Within DFT-r2SCAN, interstitial H near the interface of monoclinic ZrO2(001) on amorphous SiO2 (6.3 Å into the amorphous SiO2 from interface 1, bonded to 1 O at charge +1, bonded to 1 Si at charge -1) (remark: one site in one model; a metastable level in HSE06; its depth differs with its charge; the same calculation in HSE06 missed its lab check) is found to have a transition level above valence band of monoclinic ZrO2 (0/-1) of 2.54 eV.